When cubic NbNiSi [F-43m, No. 216] is calculated with GGA-PBEsol, the density of states within about 0.2 eV of the Fermi level is 0.919 states/eV per atom, the mean Fermi velocity is 3.166 10⁵ m/s, the shear modulus (Hill average) is 77.46 GPa, the Young's modulus (Hill average) is 204.8 GPa, the elastic constant C11 is 289.6 GPa and the elastic constant C12 is 143.2 GPa.